Within r²SCAN, a Ga atom (bonded to 5 O; to 4 O without the defect; 3.69 Å from the defect) at an O vacancy holding one H (charge -1; as H on metal; the missing O was bonded to 2 In and 1 Ga; nearest metals Ga at 1.9 Å, In at 2.0 Å, In at 2.2 Å, Zn at 3.3 Å and Zn at 3.4 Å) in a-InGaZnO4 at a low density of 4.75 g/cm³ (remark: not checked against measurements; a learned potential made the glass; the structure isn't a minimum in HSE06; metals trap two of the electrons, and in HSE06 such forms are almost never as stable as charge +1; without the cell's charged background, about 0.2 eV higher per unit of positive charge; with the core hole its sign may differ) is found to have an initial-state Ga 1s core-level binding energy shift relative to the Ga average in the defect-free film of -0.27 eV and an initial-state chemical shift of the Ga 1s XPS binding energy from the same atom's defect-free value of -0.33 eV.